Simulation summary

## sapphire (Al2O3)
HSE06 results
computed band-gap energy: 8.14 eV
lab value: band gap = 9.25 eV (sapphire)